r²SCAN+rVV10 run on clean (101)-oriented anatase-type TiO₂ surface, surface O atom (bonded to 2 Ti, and to Al of the adsorbate; level with the adsorbate-free surface's top heavy atom) beside intact adsorbed AlMe2(OiPr), areal coverage of 0.86 per square nanometer finished: minimum O–Ti bond length = 1.92 Å, largest bond length d(O–Ti) = 1.97 Å, length of the O-Al bond to the adsorbed species = 1.86 Å